Cd4Al6O12S (space group I-43m, no. 217), neutral missing cadmium atom, calculated in a cell of 46 atoms by r²SCAN => average nearest-neighbor outward relaxation at the defect site 0.081 Å, largest host-atom relaxation distance 0.340 Å
ordered CrW0.5Mo0.5C2 (space group Pmm2, no. 25), neutral missing chromium atom (site 1 of 2), calculated in a cell of 32 atoms by r²SCAN => average nearest-neighbor outward relaxation at the defect site 0.119 Å, largest host-atom relaxation distance 0.136 Å